Calculated properties

Crystal & Space group & System & Method & Remark & Result \\
\hline
Co3CrFeRhSi2 & Pmm2 & - & r²SCAN & - & shear modulus 110 GPa; Young's modulus 284 GPa \\
Na2PdPtIn & Imm2 & - & r²SCAN+rVV10 & - & net moment 0.0 μB per atom \\
Al3Bi4Ir3La2O18(01-13) & P-3 & - & r²SCAN & may be polar & surface energy 1.4 J/m² \\
Ca3Mo2O7(100) & Cmc21 & - & r²SCAN & on (100), nearest to O & barrier to splitting gaseous H2 in r2SCAN 0.08 eV; barrier to splitting adsorbed H2 in r2SCAN 0.21 eV; transition-state energy for splitting H2 in r2SCAN 0.08 eV \\
ZnSO4 & P212121 & - & HSE06 & - & complexity factor of the electrons in HSE06 1; electron mass in HSE06, in the lightest direction 0.46 mₑ; electron mass in HSE06, in the heaviest direction 0.51 mₑ; least vertical distance from the electrons' band to the next, near its edge, in HSE06 1.93 eV; assured complexity factor of the electrons in HSE06 1; assured density-of-states mass of the electrons in HSE06 0.48 mₑ \\
Ti3N4 & Cmmm & - & r²SCAN & - & volume 10 Å³ per atom \\
Ba3O8 & Fmmm & - & r²SCAN & - & density 4.87 g/cm³; energy above competing phases 91 meV/atom; cohesive energy 4.24 eV/atom; states at Fermi level 0.57 per eV per atom \\
Be2Mo(211) & Fd-3m & - & r²SCAN & - & surface energy 3.3 J/m² \\
Sr3As2O6 & R3c & - & r²SCAN & - & energy of formation -2.3 eV per atom \\
Si5O(PO4)6 & R-3 & (2-1-16) surface & r²SCAN+rVV10 & - & surface energy 1.3 J/m² \\
hexagonal Ni3Sn(10-10) & - & slab: large & the study of adsorption in BEEF-vdW (on RPBE's structures) & - & spread of the adsorption energy of H over BEEF-vdW's ensemble 0.08 eV; spread of the adsorption energy of S over BEEF-vdW's ensemble 0.22 eV; spread of the adsorption energy of H less that of S over BEEF-vdW's ensemble 0.18 eV \\
CN2NbZr2 & I4/mmm & - & r²SCAN & - & calculated band gap 0.0 eV \\
CuGdHg7S8Se8Zn7 & Cm & - & r²SCANh & - & energy of formation -0.7 eV per atom \\
Mo3STiW10 & P4/nmm & - & r²SCAN & - & energy of formation -0.2 eV per atom \\
Cu3Te2Se & P-3m1 & no spin & r²SCAN & - & volume 23 Å³ per atom \\
HfMgO6Rb3Sc & P-6c2 & - & HSE06 & - & calculated least direct gap 5.50 eV \\